Simulation summary

MACE-MPA-0 (machine-learned potential) run on BaSrAl4 (space group F-43m) finished: V/N = 24.6 Å³ per atom
MACE-MPA-0+D3(BJ) (machine-learned potential) run on BiAsSe3 (space group R3m), at a pressure of 2 GPa finished: V/N = 24.2 Å³ per atom